{"compound": "initially bare Cu(111), then modified (added I: 1.5 per nm²)", "system": "recoil ejection of CuI from the surface, kick along the outward normal to the group CuI as a whole with ligands that it shared with its neighbours, which has 9 Cu-Cu and 2 I-Cu bonds to the surface and whose Cu lies 2.22 Å below the highest atom, 0.66 nm² cell at 0 K, one trajectory after a recoil of 5.343 eV", "method": "r2SCAN molecular dynamics", "magnetisation integrated within the CuI group's atomic spheres at t = 248.76 fs [μ_B]": 0.00, "magnetisation integrated within the CuI group's atomic spheres at t = 337.05 fs [μ_B]": 0.00}